Computed values

c-indium oxide, complex formed by Mg on the In site and N on the O site, charge +1, spin 1/2, on the In site with 6 O at a mean 2.19 Å, about C1 symmetry, nucleus: In with 5 O at 2.16 to 2.20 Å and 1 N at 2.27 Å, 2.27 Å from the atom with the most spin; r2SCAN on HSE06 geometries; quadrupolar coupling constant CQ of ¹¹⁵In: 119 MHz; spin density integrated over the atom's Voronoi cell: -0.003 electrons